r²SCAN+U gives LiFe₂F₆ (space group P4₂nm) a relative volume increase over the lattice with all lithium extracted of -1.1 %, a V_avg for 100% Li extraction of 3.86 V, an average binding energy of the Li atoms of 3.86 eV per atom, an energy above the convex hull of competing phases for the host emptied of all lithium of 40 meV atom⁻¹ and an E_hull after complete Li extraction of 40 meV atom⁻¹.
r²SCAN+U gives lithium cobalt(II) phosphate (LiCoPO₄) (space group Cc) a relative volume increase over the lattice with all lithium extracted of -9.6 %, a V_avg for 100% Li extraction of 4.60 V, an average binding energy of the Li atoms of 4.60 eV per atom, an energy above the convex hull of competing phases for the host emptied of all lithium of 60 meV atom⁻¹ and an E_hull after complete Li extraction of 60 meV atom⁻¹.